r2SCAN predicts that SrRhPtGe2 (space group I-4m2, #119) has a resistivity times mean free path along worst axis of 16.8 ×10⁻¹⁶ Ω m².

r2SCAN predicts that SrIn3Ga2 (space group Immm, #71) has a resistivity times mean free path along worst axis of 21.0 ×10⁻¹⁶ Ω m².

r2SCAN predicts that Ti6MnTe2 (space group P-62m, #189) has a resistivity times mean free path along worst axis of 44.8 ×10⁻¹⁶ Ω m² and a spin polarisation of current of 21 %.

r2SCAN gives SrYCu10 (space group Pmmm, #47) a resistivity times mean free path along worst axis of 19.1 ×10⁻¹⁶ Ω m².

r2SCAN gives Co8In (space group I4/mmm) a resistivity times mean free path along worst axis of 15.6 ×10⁻¹⁶ Ω m² and a spin polarisation of current of 70 %.

r2SCAN predicts that La4AgAuN (space group Cmcm, #63) has a resistivity times mean free path along worst axis of 54.1 ×10⁻¹⁶ Ω m².

r2SCAN+rVV10 predicts that NiSe2 (nickel diselenide) (space group P-3m1, #164) has a resistivity times mean free path along worst axis of 15.1 ×10⁻¹⁶ Ω m².

r2SCAN predicts that BaPt2SnSb (space group P21/m) has a resistivity times mean free path along worst axis of 64.3 ×10⁻¹⁶ Ω m².

r2SCAN predicts that Ca2Cu3AuSn4 (space group P-4m2, #115) has a resistivity times mean free path along worst axis of 17.6 ×10⁻¹⁶ Ω m².

r2SCAN predicts that VBe12 (space group I4/mmm) has a resistivity times mean free path along worst axis of 28.0 ×10⁻¹⁶ Ω m².

r2SCAN predicts that Er2Fe2Si2C (space group C2/m, #12) has a resistivity times mean free path along worst axis of 66.1 ×10⁻¹⁶ Ω m².

r2SCAN predicts that Au4SnSb3 (space group Imm2) has a resistivity times mean free path along worst axis of 15.4 ×10⁻¹⁶ Ω m².